First-principles data

Compound	Symmetry	Case	expt.	Functional	Remark	Result
TaPd7	I4/mmm, no. 139	-	-	TM	doubtful: it includes the strain energy of another functional's geometry	E_form -0.3 eV per atom
ordered AlAs0.8Sb0.2	Imm2, no. 44	(001) biaxial strain, ε = +1.2%	-	PET-MAD-S 1.6 (machine-learned potential)	-	mean atomic volume 24 A^3/atom
Lu4ScAl5	P4/mmm	-	-	PET-OMat-S (machine-learned potential)	-	compression modulus 69 GPa
MoCoSi	Pnma, no. 62	-	-	PBEsol+SOC	-	mean density of states in a window of roughly ±0.4 eV centred on EF 0.832 states/eV per atom
Pb2Hg3SSe4	R3m, no. 160	-	-	r2SCAN	-	CBM effective mass 0.20 m₀
TiGa12	Im-3, no. 204	-	-	PBEsol	without LO-TO splitting	ω_max(Γ) 230 1/cm
La2NiCu	P4/mmm, no. 123	-	-	HSE06	doubtful: it includes the strain energy of another functional's geometry	relative energy E_rel (reference: P21/m structure) 44.85 meV atom⁻¹
PtCo2Ge2	P4/mbm, no. 127	-	-	PBEsol	-	E_form -0.2 eV per atom
NpP	P-6m2, no. 187	-	-	PBEsol	-	net magnetization 1.9 μ_B/atom
PbGe2SeTe2	Cm, no. 8	-	-	PBEsol	-	mean atomic volume 27 A^3/atom
NdAs2O4Cl	P4/mmm	-	-	BEEF-vdW	-	E_form -1.7 eV per atom
ordered Cu3Si0.5Ge0.5	Pmm2, no. 25	-	-	MACE-MPA-0 (machine-learned potential)	-	mean atomic volume 12 A^3/atom
ordered VTiS2.5Se1.5	Pm, no. 6	-	-	PBEsol+DMFT	-	maximum long-time d-shell magnetic moment in the paramagnetic phase 0.689 μ_B; largest equal-time local magnetic moment of any d shell 1.891 μ_B; m*/m_band 1.472
C9H7As3	P-1, no. 2	1 GPa	-	MACE-MPA-0+D3(BJ) (machine-learned potential)	without LO-TO splitting	ω_max(Γ) 3120 1/cm
Cu2Au3Ge	Cmmm, no. 65	-	-	PET-MAD-S 1.6 (machine-learned potential)	doubtful: it relaxed to a cell whose proportions differ from the given one's by over 8%	lowest optical phonon frequency at Γ (imaginary shown as negative) 23.84 1/cm
CrSCl	P3m1, no. 156	4 GPa	-	LDA	-	mean atomic volume 17 A^3/atom
HfIr5Cd4	P4/mmm, no. 123	-	-	r2SCAN	doubtful	density 15.75 g/cm3; cell parameter along the c axis 15.79 Å
CuAlSiTe4	I-4, no. 82	-	-	WC	-	CBM effective mass 0.56 m₀
SrIn2O4	R-3m, no. 166	-	SrIn2O4 (tunnel structure, Pnma): band gap = 3.6 eV	HSE06	-	calculated Eg^dir 2.302 eV
cubic K2SnCl6	Fm-3m, no. 225	-1.5% uniaxial strain parallel to [110]	-	PBEsol	-	energy relative to the unstrained structure 0.638 meV atom⁻¹; uniaxial stress (tension positive) -0.352 GPa
Ba3SnS4	Pmm2, no. 25	-	-	r2SCAN	-	CBM effective mass 0.69 m₀
Y6WO12	R-3, no. 148	12 GPa	-	r2SCAN	-	relative volume variation -6.417 %
Mg2Co2Ga	Immm, no. 71	-	-	PET-OMat-S (machine-learned potential)	-	E_form -0.1 eV per atom
Sc2SbSe	Pmmn	-	-	HSEsol	-	mean atomic volume 23 A^3/atom
Hf3S5Se	Cm, no. 8	[010]–[100] shear strain: +2.25%	-	rev-vdW-DF2	doubtful	CBM effective mass 0.54 m₀
InMo	P4/nmm, no. 129	-	-	TM	doubtful	average Fermi velocity 4.867 10⁵ m/s
ScPtCo2	P4/mmm, no. 123	+−+− spin arrangement	-	HISS	-	calculated Eg 0.0 eV
hexagonal close-packed Al	-	+1.6% uniaxial strain parallel to [0001]	-	r2SCAN	doubtful: the k-mesh, or the interpolation on it, may be too coarse	energy relative to the unstrained structure 2.822 meV atom⁻¹; uniaxial stress (tension positive) 2.627 GPa
Cu3Ge	Pm-3m, no. 221	[001]–[110] shear strain: +2.25%	-	MN12-SX	-	mean density of states in a window of roughly ±0.2 eV centred on EF 0.231 states/eV per atom; average Fermi velocity 13.11 10⁵ m/s
Rh4Co2In2BC	I4/mmm	-	-	PET-OMat-S (machine-learned potential)	-	elastic constant C44 72.28 GPa; Poisson's ratio (Hill) 0.309; aggregate compressional wave velocity VP 5.552 km/s; polycrystalline transverse sound velocity 2.918 km/s; ΘD (elastic) 410.7 K
TaZrAl4	F-43m, no. 216	at the lattice parameters of HfZrAl4	-	PBEsol	-	mean density of states in a window of roughly ±0.2 eV centred on EF 0.467 states/eV per atom
GdCoGe3	Cmmm, no. 65	-	-	PBEsol	-	net magnetization 1.4 μ_B/atom